At the DLPNO-CCSD(T)/CBS//B3LYP-D4 plus ωB97M-V/SMD solvation level, aqueous-phase scission of the silicon–germanium bond in SiH3-GeH3 (a molecular model for SiGe) by the F⁻ ion (3 additional explicit H₂O, etchant at 1 mol L⁻¹, associative reaction path) (remark: this method missed its lab check) shows a complexation free energy at 25 °C (reactant complex minus separated reactants) of 37.8 kJ/mol, a relative Gibbs energy of TS1 (Si-F formation, 25 °C, separated reactants taken as zero) of 58.2 kJ/mol, a G_rel of the 1st intermediate (adduct, T = 25 °C, referenced to separated reactants) of 46.6 kJ/mol, a free energy of intermediate 2, with the bond cleaved and a new group on the centre, relative to the isolated reactants at 25 °C of 62.1 kJ/mol, a Gibbs free energy change ΔG from the free reactants to the 3rd intermediate (bond broken, central atom bearing a new group) at 25 °C of 62.6 kJ/mol and a ΔG‡ of TS4 (H transfer) measured from the separated reactants at 25 °C of 78.6 kJ/mol.

According to HSE06 on r2SCAN+rVV10 geometries, a 5-layer stack of MoS2 in AbA BaB CbC BcB CbC stacking (stacking sequence read from the bottom up, capital letters denote anions) (remark: not checked against measurements) has a vacuum-aligned VBM at Γ (upper-side vacuum) of -5.743 eV, a contribution of layer 1 from the bottom to the valence band maximum of 9 %, a contribution of layer 2 from the bottom to the valence band maximum of 37 %, a contribution of layer 3 from the bottom to the valence band maximum of 35 %, a contribution of layer 4 from the bottom to the valence band maximum of 16 % and a contribution of layer 5 from the bottom to the valence band maximum of 3 %.

At the r2SCAN-D4//ωB97X-D3(BJ) level, MoOF4 + CH3OH → Mo(CH3O)(OH)F4 (addition, gas phase) (remark: not checked against measurements) shows an enthalpy change of the reaction at 298 K of -24.8 kJ/mol.

At the transition-state theory on rev-vdW-DF2 with r2SCAN+rVV10's prefactor level, a single Cu adatom on diamond(111), with one H on each top C atom (remark: the same calculation in r2SCAN+rVV10 missed its lab check on barriers; a lower site between the capping atoms may have been missed; only a scale, as the barrier is under 3 kT) shows an adatom hop rate per path along the easy diffusion direction at 25 °C of 7.3e+11 s⁻¹, an adatom hop rate per path along the easy diffusion direction at 100 °C of 7.6e+11 s⁻¹, an adatom hop rate per path along the easy diffusion direction at 250 °C of 8e+11 s⁻¹ and an adatom hop rate per path along the easy diffusion direction at 400 °C of 8.3e+11 s⁻¹.